{"formula": "(001) CaAuAl2 surface", "sg": "Cmcm, No. 63", "case": "t_film = 10.5 Å", "xc": "HSEsol", "density of states within about 0.2 eV of the Fermi energy [states/eV per atom]": 0.388}
{"formula": "(110) Pt2Ni5Ga2 surface", "sg": "C2/m, No. 12", "case": "t_film = 10.1 Å", "xc": "r²SCAN", "density of states within about 0.2 eV of the Fermi energy [states/eV per atom]": 1.258}
{"formula": "(100) UAsTe surface", "sg": "P4/nmm, No. 129", "case": "t_film = 4.1 Å", "xc": "GGA-PBEsol", "density of states within about 0.2 eV of the Fermi energy [states/eV per atom]": 2.168, "spin polarization near the Fermi level [%]": 99.29, "largest local magnetic moment (spin contribution) [μB]": 1.170}
{"formula": "Sc3SiN", "case": "(100)-cut slab, ~9 Å thick, indexed on the ordered crystal's axes, outermost Sc replaced by Ga", "xc": "r²SCAN", "density of states within about 0.2 eV of the Fermi energy [states/eV per atom]": 0.502}
{"formula": "(100) Rh4Ni5 surface", "sg": "I4/mmm, No. 139", "case": "t_film = 15.5 Å", "xc": "r2SCAN+rVV10", "density of states within about 0.2 eV of the Fermi energy [states/eV per atom]": 1.041, "spin polarization near the Fermi level [%]": -39.69, "largest local magnetic moment (spin contribution) [μB]": 1.215}
{"formula": "(100) VGe2 surface", "sg": "I4/mmm, No. 139", "case": "t_film = 9.7 Å", "xc": "optPBE-vdW", "density of states within about 0.2 eV of the Fermi energy [states/eV per atom]": 0.611}
{"formula": "(010) Zr2PtGe surface", "sg": "P21/m, No. 11", "case": "t_film = 5.9 Å", "xc": "GGA-PBEsol", "density of states within about 0.2 eV of the Fermi energy [states/eV per atom]": 0.948}
{"formula": "V4AuC2S", "sg": "P-6m2", "xc": "r2SCAN+D3(BJ)-ATM", "density of states within about 0.2 eV of the Fermi energy [states/eV per atom]": 0.668}
{"formula": "(11-20) Ti3TaGa2C2 surface", "sg": "P3m1, No. 156", "case": "t_film = 7.6 Å", "xc": "r2SCAN+SOC", "density of states within about 0.2 eV of the Fermi energy [states/eV per atom]": 0.570}
{"formula": "(100) BaSr2Zn4 surface", "sg": "Immm, No. 71", "case": "t_film = 6.6 Å", "xc": "r²SCAN", "density of states within about 0.2 eV of the Fermi energy [states/eV per atom]": 0.774}
{"formula": "Y5RhPd4", "sg": "P4/mmm", "case": "(101) surface, 10.1 Å film", "xc": "GGA-PBEsol", "density of states within about 0.2 eV of the Fermi energy [states/eV per atom]": 0.568}
{"formula": "Ir4CoAl5", "sg": "P4/mmm, No. 123", "xc": "GGA-PBEsol", "density of states within about 0.2 eV of the Fermi energy [states/eV per atom]": 0.229, "spin polarization near the Fermi level [%]": 2.98, "isotropic shear modulus μ (Hill approximation) [GPa]": 129.8, "E_Hill [GPa]": 328.8, "elastic modulus C11 [GPa]": 389.3, "elastic modulus C12 [GPa]": 154.4}